Computed values

the aqueous-phase Ge–Ge cleavage reaction of GeH(GeH3)F-GeH3 (a cluster model for Ge) with HF (1 M etchant, 3 more waters treated explicitly, direct channel with no intermediate adduct, distinct from the lowest-lying path found) was studied in r²SCAN-D4/SMD//B3LYP-D4 (remark: this method missed its lab check; ωB97M-V's barriers for Ge and SiGe are far above those from measured etch rates), where its activation free energy at 25 °C (largest rise from the reactants or any earlier minimum) equals 141.2 kJ/mol.